Calculated properties

DD-RSH-CAM gives N on F's site in CaF2 (space group Fm-3m) (remark: the host's gap may be too wide) a transition level above valence band (-1/-2) of 10.52 eV and a transition level below conduction band (-1/-2) of 2.82 eV. RPBE on rescaled rev-vdW-DF2 geometries gives substitutional W at a top-layer Al site of the Al/Sc-terminated Al₃Sc(111) surface (remark: the same calculation in rev-vdW-DF2 missed its lab check on pure metals) a substitution energy (W taken from solid W, Al returned to solid Al) of 2.21 eV and a segregation energy (from the like site 4.9 Å deep, negative if this site is favored) of 0.79 eV. B2GP-PLYP-D3(BJ)//ωB97X-D3(BJ) predicts that the gas-phase dissociative ionization e⁻ + Rh(C5Me5)(C2H4) → Rh(C5Me5) + C2H4⁺ + 2 e⁻ (remark: not checked against measurements) has a thermochemical threshold energy at 0 K of 12.72 eV. ωB97M-V//PBE0-D3(BJ) gives the gas-phase reaction SiHCl3 + H2O → SiHCl2(OH) + HCl a reaction enthalpy at 298 K of -17.9 kJ/mol, a Gibbs energy of reaction at 298 K and 1 bar of -19 kJ/mol, a Gibbs energy of reaction at 500 K and 1 bar of -21 kJ/mol and a Gibbs energy of reaction at 700 K and 1 bar of -22 kJ/mol. transition-state theory on optB88-vdW//r2SCAN+rVV10 gives the reaction [C5H7O2]* + Hf(NMe2)4 → NMe2* + [C5H7O2]Hf(NMe2)3* (Hf(NMe2)4 = tetrakis(dimethylamido)hafnium) at a full inhibitor layer of acetylacetone (enol) (bound by Hacac → C5H7O2* + ½ H2; 3.3 per nm²), less one molecule per cell, on clean Mo(110) (at a gas pressure of 10 Pa, in a 1.54 nm² simulation cell) (remark: not checked against measurements; the reference layer relaxed to a lower form; with estimated vibrations) a log10 of the rate constant of the reaction from the adsorbed state in s⁻¹ (250 °C) of -2.2. HSE06 on r2SCAN geometries predicts that an O atom (bonded to 3 In and 1 Zn at 2.02 to 2.28 Å) in amorphous oxide with a metal composition of In:Ga:Zn = 2:2:1 (sample 7, generated by quenching, no defect introduced) (remark: such values missed their lab check; a learned potential made the glass) has a quadrupole coupling C_Q of ¹⁷O of -2.24 MHz. scalar-relativistic CCSD(T) predicts that an isolated neutral Pd–Re atom pair (lowest electronic state found, classical scattering, repulsive part of the potential, vs. center-of-mass energy) (remark: not checked against measurements; less sure, as one determinant describes the pair poorly) has a momentum-transfer cross section (at 100 eV) of 4.97 Å². HSE06 ΔSCF on r2SCAN+rVV10 geometries predicts that a C atom (bonded to 3 H and Ga; C-Ga 1.95 Å) of intact adsorbed GaMe3 on bare amorphous InGaZnO₄ substrate (adsorption density 0.86 nm⁻²) (remark: not checked against measurements; one small patch, and a learned potential made the glass; at best metastable, as a reacted form is lower) has a core-level C 1s binding-energy shift (relative to C bonded to 3 H and Ga in gaseous GaMe3) of -0.50 eV.